With PBEsol, we obtain for Zn6Se2Te3S (#1) a bulk modulus of 58 GPa.
With LDA, we obtain for titanium(I) fluoride (#166) (at a pressure of 6 GPa) a density of states within about 0.2 eV of the Fermi level of 0.319 states/eV per atom and a mean Fermi velocity of 1.754 10⁵ m/s.
Calculations on Pd2B (#58) with WC yield a density of states within about 0.4 eV of the Fermi level of 0.275 states/eV per atom.
With LAK, we obtain for In3Al2SbAs4 (R3m) (remark: doubtful: it includes the strain energy of another functional's geometry) a formation energy of -0.40 eV per atom.
With r²SCAN, we obtain for VW (Cmmm) a resistivity at 300 K of 9.0 μΩ cm.
With PBEsol, we obtain for NiRu3 (#187) (remark: without LO-TO splitting) a highest zone-center phonon frequency of 283 cm⁻¹.
With r²SCAN, we obtain for ordered Sn0.25Si0.75 (#166) a lattice constant a of 4.046 Å, a lattice constant c of 39.84 Å, a density of 3.580 g/cm³, a mean distance to the nearest neighbour of 2.416 Å, a shortest distance from Si to its first shell of neighbours of 2.346 Å and a longest distance from Si to its first shell of neighbours of 2.605 Å.
Calculations on PdV (#51) (uniaxial [100] strain of -0.75%) with MEAM (force field) yield a lowest optical phonon at the zone centre (negative if imaginary) of 118.4 cm⁻¹.
Calculations on W6Ge2P (P-62m) with HSE06 yield a theoretical band gap of 0.00 eV.
With MACE-MPA-0 (machine-learned potential), we obtain for Ba2CaAl (P4/mmm) an elastic constant C44 of 13.93 GPa, a Poisson's ratio (Hill average) of 0.242, a longitudinal speed of sound in a polycrystal of 3.062 km/s, a transverse speed of sound in a polycrystal of 1.785 km/s and an elastic Debye temperature of 167.6 K.
With PBEsol, we obtain for NaFr2H3 (#139) a mean electron effective mass of 0.63 electron masses.
Calculations on RuTi2Si2 (#12) with HSE06 yield a volume of 14.5 Å³ per atom.
Calculations on Pd2Cu3In (P-62m) with HSE06 (remark: doubtful: it includes the strain energy of another functional's geometry) yield a formation energy of -0.29 eV per atom.
Calculations on RuTi5 (#123) with HSE03 yield a theoretical band gap of 0.00 eV.
With LDA, we obtain for AlZn3Ca (#107) (remark: doubtful: it includes the strain energy of another functional's geometry) a formation energy of -0.22 eV per atom.
Calculations on InCuZr (#186) with HSE06 (remark: without LO-TO splitting) yield a highest zone-center phonon frequency of 214 cm⁻¹.